amorphous InGaZnO4 cooled from the melt at 270 K/ps, O atom (bonded to 1 In, 1 Ga and 2 Zn; 3.36 Å from the defect) (the higher in coupling of 2 such) at an O vacancy (charge 0; the missing O was bonded to 2 In and 1 Zn; nearest metals Zn at 1.7 Å, In at 1.9 Å, In at 2.4 Å, Zn at 2.9 Å and Zn at 3.1 Å) / r2SCAN meta-GGA (remark: such values missed their lab check; a learned potential made the glass) / ¹⁷O QCC (C_Q): 5.13 MHz / ηQ: 0.28